DFT results

hybrid DFT (HSE06) gives N on O's site next to a vacancy of O in beta-Ga2O3 in C2/m (in its lowest form at each charge) (remark: its two charges lie on unlike sites or axes; not checked against measurements) a (+2/+1) charge transition level above the VBM of 1.44 eV, a ∂(ε(+2/+1) − E_VBM)/∂P of 2 meV/GPa and a pressure coefficient of E_C − ε(+2/+1) of 44 meV/GPa.
r2SCAN-D4//ωB97X-D3(BJ) gives the electron-attachment-induced fragmentation of vapor-phase SnCl3Br into SnCl3⁻ and neutral Br (remark: not checked against measurements) a minimum energy thermochemically required for the reaction at 0 K of -1.01 eV.
transition-state theory on optB88-vdW//r2SCAN+rVV10 gives (3-aminopropyl)triethoxysilane adsorbed on bare (0001) face of ruthenium (supercell area of 1.01 nm²) (remark: not checked against measurements; crowded by its periodic images) an Arrhenius E_a for molecular desorption at 250 °C of 2.25 eV, a decadic logarithm of the molecular desorption rate constant in s⁻¹ at 150 °C of -6.2, a decadic logarithm of the molecular desorption rate constant in s⁻¹ at 250 °C of -1.0, a decadic logarithm of the molecular desorption rate constant in s⁻¹ at 350 °C of 2.4 and a decadic logarithm of the molecular desorption rate constant in s⁻¹ at 450 °C of 4.9.
ωB97X-D3(BJ) gives gaseous SiH3(StBu)⁺ (doublet, cation of: (tert-butanethiolato)silane) a center–ligand internuclear distance R(Si–H) of 1.473 Å, a d(Si–S) of 2.225 Å, an angle subtended at Si by two H atoms of 115 deg, a smallest H–Si–S bond angle of 102 deg and a largest hydrogen–silicon–sulfur bond angle of 105 deg.
LC-ωPBE-D3(BJ)/SMD//B3LYP-D4 gives the aqueous cleavage of the Si-Br bond of SiH3-Br by HF (3 further explicit waters, etchant at 1 mol/L, associative path) (remark: this method missed its lab check; the change with temperature is unreliable) a log10(k_Eyring/s⁻¹) per bond at 80 °C with 1 mol/L etchant of 7.7.
r2SCAN+rVV10 predicts that the reaction Mo(CO)5* + H2 → Mo(CO)4(H2)* + CO on TiN(111), with a full layer of O in the places of the next N, and H on one O in three, carrying the product of Mo(CO)6 → Mo(CO)5* + CO (0.93 nm² cell) (remark: not checked against measurements; the precursor's own reaction is doubtful) has a ΔE_rxn (separated reactants → adsorbed products) of 0.76 eV, a ΔE_rxn (separated reactants → separated products) of 1.06 eV and a ΔE_des (gaseous product) of 0.30 eV.
PBEsol ΔSCF on r2SCAN+rVV10 geometries predicts that a surface Si atom (bonded to 3 N, and to Cl of the adsorbate; 0.3 Å below the adsorbate-free surface's top heavy atom; one of 3 alike) beside intact adsorbed ZrCl4 on pristine β-Si3N4(0001) (surface concentration Γ = 0.67 nm⁻²) (remark: its lab check passed, but had no case like this; the surface is metastable, as it has a lower form) has a BE(Si 2p3/2) relative to E_vac of the surface prior to adsorption (single-line experimental calibration) of 107.45 eV and a Si 2p3/2 relative binding energy (substrate line set to zero) of 0.72 eV.
r2SCAN+rVV10//rev-vdW-DF2 gives the (310) Al2 Cu1 surface in I4/mcm (outer planes as cut: Al/Al/Al/Al at depths of 0.0/0.1/1.3/1.4 Å, axes: 6.0 × 6.0 × 4.9 Å) (remark: not checked against measurements; in this method the crystal is unstable against its neighbouring phases) a specific surface energy (at mid-range chemical potentials) of 1.4 J m-2.
rev-vdW-DF2 predicts that the reaction CH3N(C)CHCH(O)N(CH)CH3* → CH3N(C)CH(O)CHN(C)CH3* + H* on Co(0001) (remark: not checked against measurements) has a reaction energy E_rxn, non-interacting separate adsorbates of -0.62 eV.
r2SCAN+rVV10 predicts that a short-circuited W(110)/Hf0.5Zr0.5O2(001)/W(110) capacitor with a polar Pca2_1 film (bcc W strained to fit an ordered-alloy film of 8 cation layers, sharp interfaces, single domain, P defined relative to cubic fluorite, additional O incorporated at the top-electrode interface (1/6 per outermost cation)) (remark: not checked against measurements; such voltages were far off in lab checks, mostly with the wrong sign) has a V_built-in (top-electrode minus bottom-electrode electron barrier, zero electric displacement) of -0.01 V.
r2SCAN+rVV10 on rev-vdW-DF2 geometries gives an ordered monolayer of the carboxylic acid C12H24O3 (R-COOH → RCOO* + ½ H2, R = 11-hydroxyundecyl) on Mo(110) (clean surface) (packing density 3.58 molecules/nm², 1 per supercell) (remark: not checked against measurements) a Φ_bare of 4.76 eV.
rev-vdW-DF2 predicts that freestanding 1T-HfS2 monolayer with one S adatom (remark: not checked against measurements) has a binding energy of the free neutral atom to the sheet (positive if bound) of 2.33 eV.
r2SCAN ΔSCF on r2SCAN+rVV10 geometries predicts that a C atom (bonded to H, 2 C and Co; one of 4 alike) of intact adsorbed CoCp(CO)2 on pristine p(2×2)-reconstructed Si(100) with buckled dimers (surface concentration Γ = 0.85 nm⁻²) (remark: not checked against measurements; partly dissociated, with a bond stretched by over 18%; less sure, as electrons probably drifted into a level that the hole pulls down) has a core-level C 1s binding-energy shift (relative to C bonded to H, 2 C and Co in gaseous CoCp(CO)2) of -1.25 eV and a final-state (screening) part of the C 1s shift (relative to C bonded to H, 2 C and Co in gaseous CoCp(CO)2) of -2.24 eV.
r2SCAN with semicore states predicts that an O atom (bonded to 2 In and 2 Zn at 1.95 to 2.14 Å) in amorphous In-Ga-Zn oxide (In:Ga:Zn = 1:3:2) (defect-free, quenched sample 2) (remark: such values missed their lab check; a learned potential made the glass) has a nuclear quadrupole coupling constant C_Q of ¹⁷O of -2.22 MHz.
DFT-PBEsol gives a nearest-neighbor Ti_{In}–V_{In} pair in In1 P1 (lowest-energy structure on the migration pathway) (remark: the same calculation in r2SCAN missed its lab check) a relaxation volume in charge state -2 with the Fermi level at the valence band maximum of -31.7 Å^3 and a relaxation volume (charge state -2, electron reservoir at the CBM) of -57.4 Å^3.
RPBE//rev-vdW-DF2 predicts that the reaction TaBr5(g) + Si2Cl6(g) + 11/2 H2(g) → TaSi2(s) + 5 HBr(g) + 6 HCl(g) (remark: this method missed its lab check, putting depositions too far uphill) has an electronic energy of reaction of 6.37 eV, a free energy of reaction, ΔG_r, at 200 °C and a partial pressure of 1 bar for each gas of 3.77 eV, a free energy of reaction, ΔG_r, at 300 °C and a partial pressure of 1 bar for each gas of 3.25 eV and a free energy of reaction, ΔG_r, at 400 °C and a partial pressure of 1 bar for each gas of 2.73 eV.
r2SCAN ΔSCF on r2SCAN+rVV10 geometries predicts that a surface O atom (bonded to C and Si; 0.8 Å below the surface's top heavy atom; one of 4 alike) of low-cristobalite SiO2(101) covered with OCH3 at an areal density of 4.9 nm⁻² (remark: its lab check passed, but had no case like this) has an O 1s ionization potential (IP, relative to vacuum, aligned to one experimental line) of 537.05 eV, an O 1s relative binding energy (substrate line set to zero) of 0.20 eV, an O 1s initial-state shift vs. the substrate line of -0.07 eV and a final-state (screening) contribution to the O 1s binding energy shift from the substrate line of 0.27 eV.
DFT-PBEsol predicts that Al0.83Sc0.17N (wurtzite), Ga content 16.7% of cation sites (relaxed lattice parameters and positions (zero stress), one Al32Sc8Ga8N48 SQS, no configurational averaging) has a unit-cell parameter a of 3.194 Å and a unit-cell dimension along the c axis of 5.051 Å.
rev-vdW-DF2 gives one Pd atom on free-standing monolayer 1H-TaS2 with one S vacancy in the upper face (at the transition state for passing through) an energy cost of deforming the sheet of 3.34 eV.
LAK on r2SCAN geometries predicts that GaN (space group P63mc) doped with 1.2×10²¹ cm⁻³ Sn (2.78% of the Ga sublattice) (neutral dopants on a regular lattice, r2SCAN cell of the dopant-free crystal, SOC off) (remark: not checked against measurements) has a cell volume times rms matrix element of the dopant potential between conduction states separated by 0.61 Å⁻¹ and lying 1.21 eV from the band edge of 150 eV Å³.
transition-state theory on r2SCAN+rVV10 gives the reaction O-H* + EtI → O-C2H5* + HI (EtI = iodoethane) on a-Al2O3 with a surface OH coverage of 7.2 per nm² (in-plane cell area 1.11 nm², pressure of the gas 10 Pa) (remark: this method missed its lab check on sticking probabilities; one patch of a glass that a learned potential made; other bonds change too; the slab has a lower form) a log10(net TOF / s⁻¹) at 150 °C, without competing reactions of -2.5, a log10(net TOF / s⁻¹) at 250 °C, without competing reactions of -2.1, a log10(net TOF / s⁻¹) at 350 °C, without competing reactions of -1.8 and a log10(net TOF / s⁻¹) at 450 °C, without competing reactions of -1.6.
RPBE//rev-vdW-DF2 gives the reaction Al(CH3CH(CH2)CH3)3Cl* + TiCpCl2* → Al(CH3CH(CH2)CH3)2Cl* + Ti(CH3CH(CH2)CH3)CpCl2* on Al-terminated Al3Ti(110) (remark: further bonds break past the saddle) an energy barrier measured from the isolated adsorbed reactants of 2.06 eV.
HSE06 on r2SCAN geometries gives a Zn atom (neighbours O at 1.88, 1.94 and 1.97 Å; nearest metal Zn at 2.95 Å; 2.09 Å from the defect) at an O vacancy (charge +1; the missing O was bonded to 1 In, 1 Ga and 1 Zn; nearest metals In at 1.9 Å, Zn at 2.1 Å, Ga at 2.3 Å, In at 3.0 Å and In at 3.4 Å) in InGaZnO4 in the amorphous phase (remark: a learned potential made the glass; it may ionize in a larger cell; this form is never the stable one in HSE06) an integrated s spin density within the atom's PAW sphere of 0.023 electrons, a p-orbital spin population in the atom's PAW sphere of 0.025 electrons and an on-site d spin population (PAW sphere) of 0.009 electrons.
r2SCAN+rVV10 predicts that a single Li atom on unsupported monolayer hexagonal BN with one B vacancy at 6% equibiaxial tensile strain (remark: not checked against measurements; leaving the opening costs more) has a penetration barrier through the sheet from the landing site of 0.58 eV.